HfSiO4 [I41/amd], La on Hf's site next to a vacancy of O, charge -2, spin 1/2, about Cs symmetry, nucleus: O with 1 Si at 1.70 Å and 2 Hf at 2.09 to 2.28 Å, 2.28 Å from the atom with the most spin by HSE06 hybrid DFT → ¹⁷O HFC principal value A_ii (lowest in magnitude) 13.0 MHz, ¹⁷O principal hyperfine coupling constant (middle by magnitude) 14.3 MHz, largest-magnitude principal value of the ¹⁷O hyperfine tensor 16.0 MHz, core spin-polarisation contribution to A_iso(¹⁷O) -0.43 MHz
sapphire (Al2O3), pair made of substitutional Ge on the Al site and substitutional N on the O site, charge -1, spin 1/2, about C1 symmetry, nucleus: O with 3 Al at 1.82 to 1.98 Å and 1 Ge at 1.98 Å, 1.98 Å from the atom with the most spin, mean of 2 alike by HSE06 hybrid DFT (remark: this charge is never the stable one) → ¹⁷O HFC principal value A_ii (lowest in magnitude) -116 MHz, ¹⁷O principal hyperfine coupling constant (middle by magnitude) -116 MHz, largest-magnitude principal value of the ¹⁷O hyperfine tensor -166 MHz, core spin-polarisation contribution to A_iso(¹⁷O) 11.5 MHz
ZnO, substitutional Mo on the Zn site, charge +2, spin 1, about C3v symmetry, nucleus: O with 4 Zn at 1.92 to 1.99 Å, 4.35 Å from the atom with the most spin, mean of 6 alike by HSE06 hybrid DFT → ¹⁷O HFC principal value A_ii (lowest in magnitude) -0.67 MHz, ¹⁷O principal hyperfine coupling constant (middle by magnitude) -0.75 MHz, largest-magnitude principal value of the ¹⁷O hyperfine tensor -1.47 MHz, core spin-polarisation contribution to A_iso(¹⁷O) 0.11 MHz
baddeleyite (ZrO2), substitutional Ni on the Zr site, charge +2, spin 1, about C1 symmetry, nucleus: O with 1 Ni at 2.00 Å and 3 Zr at 2.19 to 2.66 Å, 2.93 Å from the atom with the most spin by HSE06 hybrid DFT (remark: a lower, rearranged state exists) → ¹⁷O HFC principal value A_ii (lowest in magnitude) 0.07 MHz, ¹⁷O principal hyperfine coupling constant (middle by magnitude) -2.45 MHz, largest-magnitude principal value of the ¹⁷O hyperfine tensor -19.5 MHz, core spin-polarisation contribution to A_iso(¹⁷O) 6.15 MHz
monoclinic Ga2O3, substitutional Au on the Ga site, charge +1, spin 1/2, on the Ga site with 6 O at a mean 2.00 Å, about C1 symmetry, nucleus: O with 2 Ga at 1.84 to 1.93 Å and 1 Au at 2.18 Å, 2.18 Å from the atom with the most spin by HSE06 hybrid DFT → ¹⁷O HFC principal value A_ii (lowest in magnitude) -43.5 MHz, ¹⁷O principal hyperfine coupling constant (middle by magnitude) -43.8 MHz, largest-magnitude principal value of the ¹⁷O hyperfine tensor -187 MHz, core spin-polarisation contribution to A_iso(¹⁷O) 40.4 MHz
HfZrO4 [Pc], La on Hf's site next to interstitial H, polar orthorhombic phase, Hf and Zr in alternate (001) planes, charge -1, spin 1/2, about C1 symmetry, nucleus: O with 1 Hf at 2.10 Å, 2 Zr at 2.12 to 2.20 Å and 1 La at 2.50 Å, 2.2 Å from the atom with the most spin by HSE06 hybrid DFT (remark: this charge is never the stable one) → ¹⁷O HFC principal value A_ii (lowest in magnitude) -1.17 MHz, ¹⁷O principal hyperfine coupling constant (middle by magnitude) -2.06 MHz, largest-magnitude principal value of the ¹⁷O hyperfine tensor -18.0 MHz, core spin-polarisation contribution to A_iso(¹⁷O) 3.22 MHz
alpha-quartz SiO2 [P3221], Tc on Si's site, charge -1, spin 2, about C2 symmetry, nucleus: O with 1 Si at 1.57 Å and 1 Tc at 1.93 Å, 1.93 Å from the atom with the most spin, mean of 2 alike by HSE06 hybrid DFT → ¹⁷O HFC principal value A_ii (lowest in magnitude) -2.96 MHz, ¹⁷O principal hyperfine coupling constant (middle by magnitude) -7.54 MHz, largest-magnitude principal value of the ¹⁷O hyperfine tensor -11.0 MHz, core spin-polarisation contribution to A_iso(¹⁷O) 3.15 MHz
h-BN [P63/mmc], Al on B's site next to O on N's site, at the measured lattice, charge 0, spin 1/2, about Cs symmetry, nucleus: O with 2 B at 1.43 Å and 1 Al at 1.88 Å, part of the defect, 3.26 Å from the atom with the most spin by HSE06 hybrid DFT → ¹⁷O HFC principal value A_ii (lowest in magnitude) -49.4 MHz, ¹⁷O principal hyperfine coupling constant (middle by magnitude) -49.7 MHz, largest-magnitude principal value of the ¹⁷O hyperfine tensor -70.1 MHz, core spin-polarisation contribution to A_iso(¹⁷O) 4.48 MHz
anatase TiO2 [I41/amd], Mn on Ti's site, charge +1, spin 2, about Cs symmetry, nucleus: O with 1 Mn at 1.90 Å and 2 Ti at 1.94 to 1.99 Å, 1.9 Å from the atom with the most spin by HSE06 hybrid DFT (remark: a lower, rearranged state exists; a state with opposed spins is lower; the ground state is unsure) → ¹⁷O HFC principal value A_ii (lowest in magnitude) 0.11 MHz, ¹⁷O principal hyperfine coupling constant (middle by magnitude) 4.99 MHz, largest-magnitude principal value of the ¹⁷O hyperfine tensor -5.17 MHz, core spin-polarisation contribution to A_iso(¹⁷O) 0.37 MHz
α-quartz GeO2 [P3_121], pair made of substitutional N on the O site and substitutional Y on the Ge site, charge +1, spin 1/2, about C1 symmetry, nucleus: O with 2 Ge at 1.75 Å, 2.81 Å from the atom with the most spin by HSE06 hybrid DFT (remark: a lower, rearranged state exists) → ¹⁷O HFC principal value A_ii (lowest in magnitude) 0.11 MHz, ¹⁷O principal hyperfine coupling constant (middle by magnitude) 0.31 MHz, largest-magnitude principal value of the ¹⁷O hyperfine tensor -7.59 MHz, core spin-polarisation contribution to A_iso(¹⁷O) 1.86 MHz
cubic Y2O3 [Ia-3], N on O's site next to a vacancy of Y, charge 0, spin 1, on the Y site with 6 O at a mean 2.28 Å, about C1 symmetry, nucleus: O with 4 Y at 2.29 to 2.31 Å, 3.06 Å from the atom with the most spin by HSE06 hybrid DFT → ¹⁷O HFC principal value A_ii (lowest in magnitude) -0.61 MHz, ¹⁷O principal hyperfine coupling constant (middle by magnitude) -0.64 MHz, largest-magnitude principal value of the ¹⁷O hyperfine tensor -4.59 MHz, core spin-polarisation contribution to A_iso(¹⁷O) 0.88 MHz
hexagonal La2O3 [P-3m1], Si on La's site next to interstitial O, charge +2, spin 1/2, about Cs symmetry, nucleus: O with 1 O at 1.32 Å and 5 La at 2.58 to 3.20 Å, 1.32 Å from the atom with the most spin by HSE06 hybrid DFT → ¹⁷O HFC principal value A_ii (lowest in magnitude) 29.5 MHz, ¹⁷O principal hyperfine coupling constant (middle by magnitude) 33.5 MHz, largest-magnitude principal value of the ¹⁷O hyperfine tensor -161 MHz, core spin-polarisation contribution to A_iso(¹⁷O) 51.8 MHz
monoclinic HfO2 [P21/c], Ti on Hf's site next to Zr on Hf's site, charge +1, spin 1/2, about C1 symmetry, nucleus: O with 1 Ti at 2.06 Å, 1 Zr at 2.24 Å and 1 Hf at 2.27 Å, with the most spin by HSE06 hybrid DFT → ¹⁷O HFC principal value A_ii (lowest in magnitude) 72.7 MHz, ¹⁷O principal hyperfine coupling constant (middle by magnitude) 74.5 MHz, largest-magnitude principal value of the ¹⁷O hyperfine tensor -292 MHz, core spin-polarisation contribution to A_iso(¹⁷O) 105 MHz
c-In2O3, substitutional Cd on the In site, charge 0, spin 1/2, on the In site with 6 O at a mean 2.19 Å, about C2 symmetry, nucleus: O with 3 In at 2.15 to 2.20 Å and 1 Cd at 2.25 Å, 2.82 Å from the atom with the most spin, mean of 2 alike by HSE06 hybrid DFT → ¹⁷O HFC principal value A_ii (lowest in magnitude) 6.60 MHz, ¹⁷O principal hyperfine coupling constant (middle by magnitude) 6.77 MHz, largest-magnitude principal value of the ¹⁷O hyperfine tensor -69.8 MHz, core spin-polarisation contribution to A_iso(¹⁷O) 22.4 MHz
antiferrodistortive SrTiO3, substitutional Pd on the Ti site, charge -1, spin 1/2, about C1 symmetry, nucleus: O with 1 Ti at 1.82 Å, 1 Pd at 2.13 Å and 3 Sr at 2.56 to 2.76 Å, 2.13 Å from the atom with the most spin, mean of 2 alike by HSE06 hybrid DFT (remark: some of the distortion may be the host's own) → ¹⁷O HFC principal value A_ii (lowest in magnitude) -86.4 MHz, ¹⁷O principal hyperfine coupling constant (middle by magnitude) -86.5 MHz, largest-magnitude principal value of the ¹⁷O hyperfine tensor -140 MHz, core spin-polarisation contribution to A_iso(¹⁷O) 14.2 MHz